DFT results

Q: What does PET-MAD-S 1.6 (machine-learned potential) give for Hg8Ge (space group I4/mmm)?
A: The cell volume per atom is 24.8 Å³/atom.

Task: estimate the rVV10 result for C2N2Se4 (space group P2_1/c).
Answer: cell volume per atom 23.9 Å³/atom

Q: What does PET-OMat-S (machine-learned potential) give for Mo4Co3Ir (space group Pmm2) (at 6 GPa)?
A: The cell volume per atom is 13.2 Å³/atom.

Task: estimate the PET-OMAD-S (machine-learned potential) result for Y2ZnSnN4 (space group Pm).
Answer: cell volume per atom 15.6 Å³/atom

Task: estimate the PBEsol result for Al6TeO12 (space group R-3).
Answer: cell volume per atom 9.1 Å³/atom

Q: What does r2SCAN give for SrMg2Ir4Si4 (space group I-42m) (under uniaxial strain of -2% in the [100] direction)?
A: The cell volume per atom is 17.7 Å³/atom.

Q: What does PBEsol give for CrFe5Si2 (space group I4/mmm) (remark: doubtful)?
A: The cell volume per atom is 10.4 Å³/atom.

Task: estimate the r2SCAN result for Ta3VCo2 (space group Fmm2) (under uniaxial strain of +0.5% in the [001] direction).
Answer: cell volume per atom 14.6 Å³/atom

Task: estimate the PBEsol result for Ti6CuRhPt4 (space group Pmmm) (remark: doubtful: it relaxed to a cell whose proportions differ from the given one's by over 8%).
Answer: cell volume per atom 14.7 Å³/atom

Task: estimate the GFN1-xTB (tight binding) result for TaNb10 (space group C2/m) (at 5 GPa).
Answer: cell volume per atom 18.1 Å³/atom

Task: estimate the MACE-MPA-0+D3(BJ) (machine-learned potential) result for Cu2ZnGa2S5 (space group Cm).
Answer: cell volume per atom 18.7 Å³/atom

Task: estimate the PBEsol+D3(BJ) result for Hg2Zn3SSe4 (space group R3m).
Answer: cell volume per atom 23.4 Å³/atom